Calculated properties

Calculations on Sr2TeI2 [P-3m1] with r2SCAN+D3(BJ) yield a volume of 42 Å³/atom.